Computed values

Crystal; Symmetry; Theory; Remark; Formation energy [eV/atom]
PtMoTiHf; I4/mmm; AM05; -; -0.59
Cu3AsSe2S2; Cmm2; r2SCAN+D4; -; -0.24
MoSTe; C2/m; rVV10; -; -0.37
LaCN2F; P2_1/m; DFT (r2SCAN); -; -1.92
CdLiFrTeSe; C222_1; r2SCAN+SOC; -; -1.13
ZnInScSe3; Cmcm; DFT (PBEsol); -; -0.98
PtNb3Ta; Cm; optB88-vdW; doubtful: it includes the strain energy of another functional's geometry; -0.23
Ti2In2O7; C2/m; SevenNet-0 (machine-learned potential); -; -2.42
CuPdV2; P4/mmm; DFT (r2SCAN); -; -0.01
Zn2Zr3Sc2; R3m; DFT (PBEsol); -; -0.17
SnZn2AuNa; I4mm; SG4; -; -0.11
In4HgAs4Te; R3m; DFT (PBEsol); -; -0.17
ordered InP0.5As0.5; R3m; DFT (PBEsol); -; -0.19
Al5In2Sb7; I-4m2; rMS-RPBEl; doubtful: it includes the strain energy of another functional's geometry; -0.15
Te2As2Se; R-3m; SCAN; doubtful: it includes the strain energy of another functional's geometry; -0.05
Ga2CuAg; I4/mmm; DFT (PBEsol); -; 0.02
TaMoCN; P31m; hybrid DFT (HSE06); doubtful: it includes the strain energy of another functional's geometry; -0.57
Ca6SeTeS4; C2; PET-OMAD-S (machine-learned potential); -; -2.07
PbHfO4; I4_1/a; revTPSS; doubtful: it includes the strain energy of another functional's geometry; -2.14
ordered HgTe0.75S0.25; P-43m; WC; -; -0.18
LuHOSe; P2_1/m; DFT-LDA; doubtful: it includes the strain energy of another functional's geometry; -2.10
Li2RbP; R-3m; PET-MAD-S 1.6 (machine-learned potential); -; -0.66
Zr2NiAs4; P-4m2; hybrid DFT (HSE06); -; -0.93
Cu3Te2; P-3m1; DFT (PBEsol); -; 0.05